{"formula": "K2MgC2O6", "sg": "R-3m", "xc": "MACE-MPA-0 (machine-learned potential)", "E_form [eV per atom]": -2.07}
{"formula": "C4H6O4", "sg": "P21/c, no. 14", "xc": "r²SCAN+D3(BJ)", "E_form [eV per atom]": -0.61}